Relaxed structures from a DFT study of a free-standing (-111) film of 6 cation layers cut from monoclinic (P21/c) HfO2; bare, doped with 2 Nd for Hf and 1 O vacancy per 44 Å² cell

They can include metastable forms, forms that only their symmetry keeps from distorting, and reference structures, such as a clean host or a free molecule. Many lattices were held, and may come from another functional. Learned potentials proposed many of the starting structures, and made any amorphous part.

A film (22 Hf, 2 Nd and 47 O atoms), relaxed in r2SCAN+rVV10:
71
Lattice="6.6928 0 0 3.2212 6.5086 0 0 0 31.9" pbc="T T F"
O 8.492 4.261 7.018
O 5.531 3.422 7.461
O 0.307 0.088 7.575
Hf 3.549 4.374 7.914
O 3.389 2.273 7.984
O 7.218 6.407 8.145
Hf 5.374 1.482 8.181
Hf 7.136 4.356 8.446
Hf 2.085 0.772 8.474
O 7.326 2.217 8.97
O 5.144 5.301 9.173
O 2.351 4.513 9.506
O 5.136 1.728 10.146
O 2.37 1.032 10.527
O 6.878 4.133 10.749
Hf 7.08 1.965 11.067
Hf 5.369 5.497 11.303
O 3.434 6.438 11.256
Hf 8.821 4.869 11.498
O 4.055 3.958 11.578
Hf 3.863 1.946 11.769
O 7.325 6.277 12.083
O 1.9 2.843 12.272
O 5.774 2.135 12.626
O 5.176 5.833 13.334
O 9.056 5.102 13.695
O 3.638 1.697 13.893
Hf 7.084 6.019 14.221
Hf 2.136 3.1 14.466
O 6.9 4.007 14.467
O 0.815 1.528 14.645
Hf 5.601 2.422 14.65
Hf 3.88 6.025 14.898
O 4.11 3.835 15.225
O 5.367 0.414 15.451
O 5.795 6.311 15.8
O 1.972 3.284 16.468
O 5.797 2.605 16.832
O 3.649 5.746 17.031
Hf 3.864 3.55 17.38
Hf 5.675 0.611 17.652
O 7.507 5.589 17.787
Hf 5.58 6.475 17.835
Hf 7.32 3.575 18.035
O 3.82 1.545 18.068
O 0.867 1.473 18.369
O 5.335 4.495 18.527
O 2.546 3.705 18.885
O 5.818 0.284 19.732
O 2.294 0.109 19.963
O 6.973 3.449 20.158
Hf 0.702 1.344 20.662
Nd 4.067 1.483 20.769
Nd 8.982 4.643 20.931
Hf 5.665 4.848 21.027
O 4.224 3.611 21.233
O 7.257 5.918 21.794
O 2.04 2.255 21.877
O 4.065 6.077 21.981
O 6.079 1.824 22.068
O 5.854 4.421 23.195
O 3.967 1.389 23.321
O 8.796 4.483 23.375
Hf 7.283 5.948 23.804
Hf 5.66 2.421 23.922
Hf 2.363 2.508 23.906
Hf 3.955 5.48 23.95
O 5.879 0.226 24.533
O 2.252 0.13 24.614
O 4.01 3.511 24.759
O 7.362 2.608 24.882

A film (22 Hf, 2 Nd and 47 O atoms), relaxed in r2SCAN+rVV10:
71
Lattice="6.6928 0 0 3.2212 6.5086 0 0 0 32" pbc="T T F"
O 8.497 4.331 6.976
O 5.536 3.496 7.417
O 0.312 0.165 7.53
Hf 3.555 4.451 7.872
O 3.395 2.353 7.956
Hf 5.379 1.556 8.139
O 7.219 6.484 8.09
Hf 2.089 0.847 8.431
Hf 7.14 4.433 8.402
O 7.33 2.292 8.929
O 5.149 5.377 9.13
O 2.353 4.603 9.461
O 5.144 1.791 10.105
O 2.374 1.104 10.485
O 6.883 4.206 10.706
Hf 7.084 2.038 11.026
O 0.219 0.004 11.228
Hf 5.374 5.569 11.264
O 4.057 4.028 11.522
Hf 8.826 4.942 11.454
Hf 3.869 2.018 11.726
O 7.332 6.349 12.043
O 1.906 2.917 12.229
O 5.777 2.222 12.584
O 5.186 5.882 13.295
O 9.058 5.167 13.657
O 3.643 1.765 13.848
Hf 7.087 6.084 14.18
Hf 2.141 3.161 14.418
O 6.912 4.073 14.45
O 0.818 1.591 14.572
Hf 5.608 2.485 14.613
Hf 3.875 6.099 14.858
O 4.116 3.9 15.192
O 5.364 0.492 15.415
O 5.791 6.372 15.752
O 1.981 3.283 16.428
O 5.852 2.668 16.804
O 3.644 5.841 16.96
Hf 3.887 3.634 17.322
Hf 5.629 0.681 17.636
O 7.498 5.662 17.723
Hf 2.377 0.066 17.767
O 3.76 1.632 17.806
Hf 7.377 3.637 17.969
O 0.818 1.405 18.407
O 5.391 4.593 18.47
O 2.56 4.047 18.756
O 5.568 0.487 19.864
O 2.516 0.374 20.032
O 7.182 3.252 20.052
Hf 0.676 1.283 20.627
O 4.114 3.107 20.676
Nd 5.627 4.678 20.898
Nd 2.303 4.38 20.977
Hf 4.083 1.25 21.196
O 7.383 5.793 21.914
O 2.063 2.07 22.009
O 3.897 5.895 22.024
O 6.032 1.878 22.102
O 3.993 1.266 23.335
O 5.791 4.327 23.416
O 8.785 4.313 23.512
Hf 7.282 5.781 23.881
Hf 5.658 2.317 24.045
Hf 3.926 5.345 24.004
Hf 2.335 2.312 24.055
O 2.212 0.108 24.615
O 5.859 0.117 24.604
O 3.976 3.319 24.874
O 7.336 2.499 25.024
